When cubic barium zirconate (at 8 GPa, starting from the P4mm structure) is calculated with WC, the enthalpy relative to the Pm3̄m phase is 0.00 meV atom⁻¹.
We ran MACE-MPA-0 (machine-learned potential) on L12 Fe₃Pd (Pm3̄m) (at 3 GPa, starting from the P4/mmm structure) and found that its enthalpy relative to the Pm3̄m phase is -0.01 meV atom⁻¹.